DFT results

| Compound | Case | Functional | Remark | Weight of the assigned motion in the band [%] |
|---|---|---|---|---|
| (101)-oriented alpha-cristobalite SiO2 with 4.9 Q3 Si-OH surface sites per nm² | band of the bend of OH bonded to Si (mixed with the C-C stretch of CH3 bonded to C; the lower in wavenumber of 2 such; 2 modes per cell) at the reacting site after the step O-SiMe3* + SiH2(NEt2)2 → O-SiH2(NEt2)* + SiMe3(NEt2) (earlier: SiMe3(NMe2) binds at O-H and loses NMe2 as HNMe2), 1.6 nm² cell | r2SCAN+rVV10 | the product may have lower forms | 40 |